When an In atom (bonded to 5 O; to 6 O without the defect; 3.64 Å from the defect) at interstitial H (charge -1; as H on metal; nearest metals In at 1.8 Å, In at 2.1 Å, Zn at 2.5 Å, Ga at 2.5 Å and Zn at 3.2 Å) in amorphous In-Ga-Zn oxide (In:Ga:Zn = 4:2:3) is calculated with r²SCAN (remark: not checked against measurements; a learned potential made the glass; usually not the lowest form at this charge; without the cell's charged background, about 0.2 eV higher per unit of positive charge; with the core hole its sign may differ), the initial-state In 1s core-level binding energy shift relative to the In average in the defect-free film is 0.11 eV and the initial-state indium 1s core-electron binding energy minus that of the same atom without the defect is 0.04 eV. We ran r²SCAN on an In atom (bonded to 6 O; 3.47 Å from the defect) at an O vacancy holding one H (charge +1; as H on metal; the missing O was bonded to 1 In, 1 Ga and 1 Zn; nearest metals Ga at 1.6 Å, Zn at 2.1 Å, In at 2.5 Å, Zn at 3.0 Å and In at 3.6 Å) in amorphous InGaZnO4 of low density (5.24 g/cm³) (remark: not checked against measurements; a learned potential made the glass; without the cell's charged background, about 0.2 eV higher per unit of positive charge; with the core hole its sign may differ) and found that its initial-state In 1s core-level binding energy shift relative to the In average in the defect-free film is -0.18 eV and its initial-state indium 1s core-electron binding energy minus that of the same atom without the defect is 0.04 eV. When an In atom (with a share of the trapped electrons; neighbours O at 2.06, 2.20, 2.32, 2.38 and 2.46 Å; nearest metal In at 2.96 Å; 2.99 Å from the defect) at interstitial H (charge -1; as a hydroxyl; nearest metals In at 2.4 Å, In at 2.5 Å, Ga at 2.8 Å, In at 2.9 Å and In at 3.0 Å) in indium gallium oxide (amorphous, 1 In per 1 Ga) is calculated with r²SCAN (remark: not checked against measurements; a learned potential made the glass; it may ionize in a larger cell; metals trap two of the electrons, and in HSE06 such forms are almost never as stable as charge +1; includes a lasting rearrangement of the glass; without the cell's charged background, about 0.2 eV higher per unit of positive charge; with the core hole its sign may differ), the initial-state In 1s core-level binding energy shift relative to the In average in the defect-free film is -0.06 eV and the initial-state indium 1s core-electron binding energy minus that of the same atom without the defect is 0.30 eV. We ran r²SCAN on an In atom (bonded to 5 O and 1 H; to 6 O without the defect; 2.23 Å from the defect) at an O vacancy holding one H (charge +1; as H on metal; the missing O was bonded to 3 In and 1 Ga; nearest metals In at 2.0 Å, In at 2.2 Å, In at 2.3 Å, Ga at 2.9 Å and In at 3.7 Å) in amorphous In-Ga oxide (In:Ga = 3:1) (remark: not checked against measurements; a learned potential made the glass; without the cell's charged background, about 0.2 eV higher per unit of positive charge; with the core hole its sign may differ) and found that its initial-state In 1s core-level binding energy shift relative to the In average in the defect-free film is 0.42 eV and its initial-state indium 1s core-electron binding energy minus that of the same atom without the defect is 0.15 eV. We ran r²SCAN on an In atom (bonded to 5 O; 2.62 Å from the defect) at an O vacancy (charge +2; the missing O was bonded to 4 In; nearest metals In at 2.1 Å, In at 2.5 Å, In at 2.6 Å, In at 2.7 Å and Zn at 3.6 Å) in amorphous phase of In-Ga-Zn-O with 2:1:1 cation stoichiometry (remark: not checked against measurements; a learned potential made the glass; without the cell's charged background, about 0.2 eV higher per unit of positive charge; with the core hole its sign may differ) and found that its initial-state In 1s core-level binding energy shift relative to the In average in the defect-free film is 0.13 eV and its initial-state indium 1s core-electron binding energy minus that of the same atom without the defect is 0.15 eV. When an In atom (bonded to 6 O; 3.77 Å from the defect) (the higher in shift of 2 such) at an O vacancy (charge +2; the missing O was bonded to 2 In, 1 Ga and 1 Zn; nearest metals Ga at 2.3 Å, In at 2.3 Å, In at 2.5 Å, Zn at 2.7 Å and In at 3.6 Å) in amorphous phase of In-Ga-Zn-O with 4:1:1 cation stoichiometry is calculated with r²SCAN (remark: not checked against measurements; a learned potential made the glass; includes a lasting rearrangement of the glass; without the cell's charged background, about 0.2 eV higher per unit of positive charge; with the core hole its sign may differ), the initial-state In 1s core-level binding energy shift relative to the In average in the defect-free film is 0.35 eV and the initial-state indium 1s core-electron binding energy minus that of the same atom without the defect is 0.06 eV. When an In atom (bonded to 6 O; 3.39 Å from the defect) at an O vacancy holding one H (charge -1; as H on metal; the missing O was bonded to 3 In; nearest metals In at 1.4 Å, In at 1.9 Å, In at 2.3 Å, In at 3.1 Å and In at 3.8 Å) in amorphous In2O3 is calculated with r²SCAN (remark: not checked against measurements; a learned potential made the glass; metals trap two of the electrons, and in HSE06 such forms are almost never as stable as charge +1; without the cell's charged background, about 0.2 eV higher per unit of positive charge; with the core hole its sign may differ), the initial-state In 1s core-level binding energy shift relative to the In average in the defect-free film is -0.02 eV and the initial-state indium 1s core-electron binding energy minus that of the same atom without the defect is 0.18 eV. We ran r²SCAN on an In atom (bonded to 5 O and 1 H; to 6 O without the defect; 2.03 Å from the defect) at an O vacancy holding two H (charge +2; as one H on metal and a hydroxyl; the missing O was bonded to 3 In and 1 Ga; nearest metals Ga at 1.7 Å, In at 2.3 Å, In at 2.6 Å, In at 2.9 Å and In at 3.3 Å) in amorphous phase of In-Ga-Zn-O with 3:1:1 cation stoichiometry (remark: not checked against measurements; a learned potential made the glass; without the cell's charged background, about 0.2 eV higher per unit of positive charge; with the core hole its sign may differ) and found that its initial-state In 1s core-level binding energy shift relative to the In average in the defect-free film is -0.01 eV and its initial-state indium 1s core-electron binding energy minus that of the same atom without the defect is 0.26 eV. When an In atom (with a share of the trapped electrons; neighbours O at 2.09, 2.10 and 2.17 Å; nearest metal In at 3.01 Å; 1.44 Å from the defect) at an O vacancy (charge 0; the missing O was bonded to 3 In; nearest metals In at 1.4 Å, In at 2.1 Å, In at 2.2 Å, In at 3.2 Å and In at 3.6 Å) in amorphous phase of In-Ga-Zn-O with 10:1:1 cation stoichiometry is calculated with r²SCAN (remark: not checked against measurements; a learned potential made the glass; with the core hole its sign may differ), the initial-state In 1s core-level binding energy shift relative to the In average in the defect-free film is 0.33 eV and the initial-state indium 1s core-electron binding energy minus that of the same atom without the defect is 0.22 eV. We ran r²SCAN on an In atom (bonded to 5 O; 3.99 Å from the defect) at an O vacancy (charge +2; the missing O was bonded to 3 In; nearest metals In at 2.2 Å, In at 2.9 Å, In at 3.0 Å, Zn at 3.1 Å and Ga at 3.6 Å) in amorphous In-Ga-Zn oxide (In:Ga:Zn = 2:1:2) (remark: not checked against measurements; a learned potential made the glass; without the cell's charged background, about 0.2 eV higher per unit of positive charge; with the core hole its sign may differ) and found that its initial-state In 1s core-level binding energy shift relative to the In average in the defect-free film is 0.35 eV and its initial-state indium 1s core-electron binding energy minus that of the same atom without the defect is 0.13 eV. When an In atom (bonded to 5 O; 2.97 Å from the defect) at interstitial H (charge +1; as a hydroxyl; nearest metals In at 2.6 Å, In at 2.7 Å, Ga at 2.9 Å, In at 3.0 Å and Ga at 3.1 Å) in amorphous phase of In-Ga-Zn-O with 3:1:2 cation stoichiometry is calculated with r²SCAN (remark: not checked against measurements; a learned potential made the glass; without the cell's charged background, about 0.2 eV higher per unit of positive charge; with the core hole its sign may differ), the initial-state In 1s core-level binding energy shift relative to the In average in the defect-free film is 0.26 eV and the initial-state indium 1s core-electron binding energy minus that of the same atom without the defect is 0.15 eV. We ran r²SCAN on an In atom (bonded to 5 O; 3.01 Å from the defect) at interstitial H (charge -1; as a hydroxyl; nearest metals Zn at 2.5 Å, In at 2.6 Å, In at 2.6 Å, Zn at 2.9 Å and Ga at 3.0 Å) in amorphous phase of In-Ga-Zn-O with 2:2:1 cation stoichiometry (remark: not checked against measurements; a learned potential made the glass; metals trap two of the electrons, and in HSE06 such forms are almost never as stable as charge +1; includes a lasting rearrangement of the glass; without the cell's charged background, about 0.2 eV higher per unit of positive charge; with the core hole its sign may differ) and found that its initial-state In 1s core-level binding energy shift relative to the In average in the defect-free film is 0.07 eV and its initial-state indium 1s core-electron binding energy minus that of the same atom without the defect is 0.25 eV.